Computed values

## Ge(001)-2×1:H with one C substituent at the partner site of the first atom's dimer, reaction H* + H* → H2(g) (recombinative desorption) at neighbouring atoms of two dimers in one row (Ge-H and Ge-H), 2.56 nm² cell
HSE06-D3(BJ)//r2SCAN+rVV10 with a ωB97M-V cluster correction results
remark: not checked against measurements
reaction energy with products at infinite separation: 1.78 eV
ΔE_rxn (adsorbed products, before desorption): 1.69 eV
E_des of the gaseous product: 0.08 eV

## gas-phase dissociative ionization e⁻ + SiMe2(NEtMe) → SiMe(NEtMe)⁺ + CH3 + 2 e⁻
r2SCAN-D4//ωB97X-D3(BJ) results
remark: not checked against measurements
thermodynamic threshold (T = 0 K): 9.28 eV

## an isolated pair of neutral Li and Ti atoms, lowest electronic state found
scalar-relativistic r2SCAN results
E(next) − E(lowest) for the electron configurations found at R = 0.07 Å: 0.98 eV
E(next) − E(lowest) for the electron configurations found at R = 0.125 Å: 0.49 eV
E(next) − E(lowest) for the electron configurations found at R = 0.15 Å: 0.29 eV
E(next) − E(lowest) for the electron configurations found at R = 0.5 Å: 0.66 eV
E(next) − E(lowest) for the electron configurations found at R = 0.6 Å: 0.48 eV
E(next) − E(lowest) for the electron configurations found at R = 0.7 Å: 0.83 eV

## Cl adatom overlayer on Co/Si-terminated CoSi2(110), 1.21 nm² cell
rev-vdW-DF2 results
work function of the adsorbate-covered surface at 0.8 per nm²: 5.11 eV
mean atoms-in-molecules (Bader) net charge per adsorbate at 0.8 per square nanometre: -0.64 e
work function of the adsorbate-covered surface at 3.3 per nm²: 5.13 eV
mean atoms-in-molecules (Bader) net charge per adsorbate at 3.3 per square nanometre: -0.63 e
work function of the adsorbate-covered surface at 4.9 per nm²: 5.12 eV
mean atoms-in-molecules (Bader) net charge per adsorbate at 4.9 per square nanometre: -0.63 e

## clean AlN(10-10) surface, Zr atom (bonded to 4 Cl, and to 2 N of the surface) of intact adsorbed ZrCl4, coverage 1.08 per nm²
PBEsol ΔSCF on r2SCAN+rVV10 geometries results
remark: not checked against measurements; less sure, as electrons probably drifted into a level that the hole pulls down; less sure for a transition metal in a compound
XPS chemical shift of Zr 3d5/2 vs. Zr bonded to 4 Cl in ZrCl4(g): -2.10 eV

## strained Si(001)-2x1:H (−1.5% in-plane, negative for compression), reaction SiH4(g) + H* → SiH3* + H2(g) (exchange with a surface group; the molecule's Si atom gives one of its own H atoms to the leaving group, and takes the surface's) at a surface Si atom, 2.29 nm² cell
RPBE//r2SCAN+rVV10 results
remark: not checked against measurements
activation barrier from the adsorbed state: 2.20 eV
transition-state energy relative to the separated reactants: 2.38 eV
backward barrier from the adsorbed products: 2.29 eV
max(Ej − Ei) over all states i and later states j of the reaction path, including the desorbed state: 2.38 eV

## Ge(001)-(2×1):H surface, apart from the reacting sites, reaction BH3(g) → BH2* + H* (dissociative adsorption) at the two atoms of one dimer (bare Ge and bare Ge), 2.56 nm² cell
RPBE//r2SCAN+rVV10 results
remark: r2SCAN+rVV10 missed its lab check on barriers; other bonds change too
reverse barrier: 0.30 eV

## P42/nmc tetragonal ZrO2, Ca on 3.12% of cation sites, compensating O vacancies on 1.56% of O sites, stress-free, one quasi-random Zr31CaO63 cell
HSE06 on r2SCAN+rVV10 geometries results
remark: the same calculation in r2SCAN+rVV10 missed its lab check
energy relative to the polar orthorhombic Pca2_1 phase: 19.9 meV per formula unit

## second transition structure along the aqueous pathway for H3O⁺-assisted In–N scission by HF in InN modeled as an In(OH)F(H2O)-NHIn(OH)2(H2O) cluster, 3 further explicit waters, etchant at 1 mol/L, its parts already together, a path on which the metal first binds the new group; at this point: In-N breaks and H transfer
B3LYP-D4/C-PCM results
internuclear distance of the scissile In–N bond to the leaving group: 3.014 Å
magnitude of the imaginary vibrational frequency: 159 cm^-1

## InAl7N8 (indium aluminum nitride) (No. 8), Cr at the Al position (Cr_{Al}), an ordered alloy, on the 4b site with 4 N neighbours at a mean 1.89 Å
DFT (r2SCAN) results
unpaired electron count at charge +3: 0.0
unpaired electron count at charge +2: 1
unpaired electron count at charge +1: 2
unpaired electron count at charge 0: 3
unpaired electron count at charge -1: 4
Cr local moment for q = +2 (PAW sphere): 1.05 μ_B

## amorphous InGaZnO4 of low density (5.24 g/cm³), O atom (bonded to 1 Ga and 3 Zn; 2.90 Å from the defect) at an O vacancy holding one H (charge +1; as H on metal; the missing O was bonded to 2 Ga and 1 Zn; nearest metals Ga at 1.8 Å, Ga at 1.9 Å, Zn at 2.6 Å, Zn at 3.0 Å and Zn at 3.2 Å)
DFT (r2SCAN) results
remark: not checked against measurements; a learned potential made the glass; without the cell's charged background, about 0.2 eV higher per unit of positive charge; with the core hole its sign may differ
initial-state ΔBE(O 1s) vs. the O mean in the defect-free film: 0.04 eV
O 1s BE shift (initial state only, same atom, defective minus pristine): 0.18 eV

## amorphous mixed oxide of indium, gallium and zinc in the atomic proportions 1:1:4, O vacancy holding one H (charge 0; as H on metal; the missing O was bonded to 2 In and 2 Zn; nearest metals In at 1.9 Å, In at 2.2 Å, Zn at 2.3 Å, Zn at 2.5 Å and In at 3.5 Å)
DFT (r2SCAN) results
remark: not checked against measurements; a learned potential made the glass; it may ionize in a larger cell; this form is never the stable one in HSE06
root-mean-square width of the entire electron spin resonance spectrum arising from indium, gallium and hydrogen hyperfine interactions: 261.9 mT
RMS field spread σB of the whole In, Ga and H EPR hyperfine pattern about its center of gravity (largest single-nucleus contribution excluded): 101.5 mT
fractional spin participation ratio in a supercell of approximately 160 atoms: 0.059